First-principles data

Task: estimate the r2SCAN result for InSnTaO6 [P321, #150] (temperature: 300).
Answer: lattice thermal conductivity along the c axis at 300 K (BTE, r2SCAN) 7.57 W/(m K)